Calculated properties

initially clean Rh(111) after adsorption of 5.4 S atoms per nm², reaction 1/2 S2(g) → S(surface), 0.75 nm² supercell
functional: r2SCAN+rVV10
remark: this method missed its lab check; r2SCAN+rVV10's magnetism here may be an artefact
mean energy change of the reaction on going from zero to this coverage: -3.24 eV
coverage-averaged reaction energy, 4.0 nm⁻² → this coverage: -3.14 eV